DFT results

the product complex of the gas-phase ligand exchange TaHI4 + AlH3 → TaH2I3 + AlH2I, singlet by ωB97X-D3(BJ) -> distance between the Ta and I atoms whose bond is broken in the reaction 4.70 angstrom, Mayer bond order of the Ta–I bond broken in the reaction 0.03, distance between the Al and H atoms whose bond is broken in the reaction 1.97 angstrom, Mayer bond order of the Al–H bond broken in the reaction 0.19, d(Ta–H) for the bond formed by the reaction 1.78 angstrom, Mayer bond order of the Ta–H bond formed in the reaction 0.74
the reactant complex of the gas-phase protolysis Ta(OH)I4 + H2O → Ta(OH)2I3 + HI, singlet by ωB97X-D3(BJ) -> distance between the Ta and I atoms whose bond is broken in the reaction 2.69 angstrom, Mayer bond order of the Ta–I bond broken in the reaction 1.09, distance between the H and O atoms whose bond is broken in the reaction 0.97 angstrom, Mayer bond order of the H–O bond broken in the reaction 0.93, d(Ta–O) for the bond formed by the reaction 2.30 angstrom, Mayer bond order of the Ta–O bond formed in the reaction 0.41